Computed values

r2SCAN gives Nb4SnC2Sb (P-6m2) a resistivity times mean free path along worst axis of 20.8 ×10⁻¹⁶ Ω m².
r2SCAN predicts that V3Zn4 (P2_1/m, #11) has a mean Bader charge (V) of 0.38 e and a mean Bader charge (Zn) of -0.28 e.
r2SCAN predicts that pyrite-type SiAs2 has a states at the Fermi level per eV per atom of its element (Si 3p) of 0.019, a states at the Fermi level per eV per atom of its element (As 4s) of 0.004 and a states at the Fermi level per eV per atom of its element (As 4p) of 0.17.
r2SCAN gives RuRh3Ga4 (P4/mmm, #123) an electrons per atom (filled shells, Ru 4d) of 7.6, a band centre from the Fermi level (filled shells, Ru 4d) of -2.39 eV, an electrons per atom (filled shells, Rh 4d) of 8.4, a band centre from the Fermi level (filled shells, Rh 4d) of -2.94 eV, an electrons per atom (filled shells, Ga 4s) of 1.0 and a band centre from the Fermi level (filled shells, Ga 4s) of -7.99 eV.
r2SCAN predicts that Nb4NiGa (P4/mcc, #124) has an elastic constant (C11) of 303 GPa, an elastic constant (C12) of 129 GPa, an elastic constant (C13) of 121 GPa, an elastic constant (C33) of 328 GPa, an elastic constant (C44) of 115 GPa and an elastic constant (C66) of 109 GPa.
r²SCAN+rVV10 predicts that La2YScSe6 (P21/c) has a mean Bader basin volume (La) of 22.1 Å³, a mean Bader basin volume (Y) of 14.7 Å³, a mean Bader basin volume (Sc) of 10.6 Å³ and a mean Bader basin volume (Se) of 33.2 Å³.
r2SCAN predicts that Cs3PtH5 (P4/mbm, #127) has a distance to the next valence band of 0.80 eV.
r2SCAN gives Cm2O3 (P-3m1, #164) a volume of 15.0 Å³/atom.
r²SCAN+rVV10 predicts that TlAuThTe3 (Cmcm, #63) has an electron density of states mass of 2.4 m_e, an effective density of conduction states at 300 K of 9.5e+19 per cm³, a distance to the next conduction band of 0.00 eV, a hole mass of 0.81 m_e, a hole density of states mass of 1.6 m_e and an effective density of valence states at 300 K of 5e+19 per cm³.
r²SCAN+U predicts that NaNiFeF6 (P-31c, #163) has a bulk modulus of 48 GPa.
r²SCAN+rVV10 gives Pd3AuBi8 (R-3, #148) a reflectance (450 nm) of 68 %, a reflectance (550 nm) of 69 %, a reflectance (633 nm) of 67 % and a reflectance (650 nm) of 67 %.
r²SCAN+U+rVV10 shifted to the HSE06 gap gives Fr2VCl6 (I4/mmm) a refractive index at long wavelengths of 1.87, an electronic permittivity of 3.51, a refractive index at 589 nm of 1.96, a birefringence at long wavelengths of 0.033, a birefringence at 589 nm of 0.042 and an onset of direct absorption at 1 per μm of 2.67 eV.
r2SCAN gives LiNdGeO4 (Pbcn, #60) an electron density of states mass of 0.48 m_e, an effective density of conduction states at 300 K of 8.3e+18 per cm³, a distance to the next conduction band of 0.41 eV, a hole mass of 3.7 m_e, a hole density of states mass of 4.3 m_e and an effective density of valence states at 300 K of 2.3e+20 per cm³.
r2SCAN predicts that NiRh4ZnGa2 (P4/mmm, #123) has a states at the Fermi level per eV per atom of its element (Ni 3d) of 0.96, a states at the Fermi level per eV per atom of its element (Rh 4d) of 0.37, a states at the Fermi level per eV per atom of its element (Zn 3d) of 0.009, a states at the Fermi level per eV per atom of its element (Ga 4s) of 0.023 and a states at the Fermi level per eV per atom of its element (Ga 4p) of 0.099.
r2SCAN gives Ca2Mg3Rh2 (C2/m, #12) a plasma frequency of 4.46 eV, a rms Fermi velocity of 6.03 ×10⁵ m/s, a resistivity times mean free path of 15.4 ×10⁻¹⁶ Ω m², a lowest plasma frequency of 3.89 eV, a highest plasma frequency of 4.81 eV and a resistivity times mean free path along best axis of 12.9 ×10⁻¹⁶ Ω m².
r²SCAN+U predicts that CaCo2(P2O7)2 (P1, #1) has a mean Bader charge (Ca) of 1.67 e, a mean Bader charge (Co) of 1.87 e, a mean Bader charge (P) of 3.89 e and a mean Bader charge (O) of -1.50 e.
r²SCAN with spin–orbit coupling gives SbPS (P1, #1) a valence spin splitting of 100 meV and a conduction spin splitting of 120 meV.
r2SCAN predicts that CaPuO4 (R-3m) has an energy above hull of 0.0 meV/atom, a cohesive energy of 5.76 eV/atom, a density of 7.66 g/cm³ and a formation energy with spin-orbit coupling of -3.055 eV/atom.
r2SCAN gives Ca3AgIn (Cmcm, #63) a formation energy of -0.35 eV/atom.
r2SCAN predicts that TaMoGaC (P-3m1, #164) has a colour CIELAB (L*) of 73, a colour CIELAB (a*) of 5, a colour CIELAB (b*) of -2 and a colour CIELAB (C*) of 6.
r2SCAN predicts that Rb2AmTa2O7 (I4/mmm, #139) has a formation energy of -2.91 eV/atom.
r²SCAN+rVV10 predicts that CsMnUS3 (Cmcm, #63) has a magnetisation of 0.14 T and a spin polarisation at Fermi level of -100 %.
r2SCAN gives BaTa(PO4)2 (C2/m, #12) an electrons per atom (filled shells, Ba 5p) of 6.0, a band centre from the valence band top (filled shells, Ba 5p) of -13.92 eV, an electrons per atom (filled shells, Ta 5d) of 2.5, a band centre from the valence band top (filled shells, Ta 5d) of -5.29 eV, an electrons per atom (filled shells, P 3p) of 1.0 and a band centre from the valence band top (filled shells, P 3p) of -8.70 eV.
r2SCAN predicts that WFe5Si4 (P4/mmm, #123) has a bulk modulus of 243 GPa.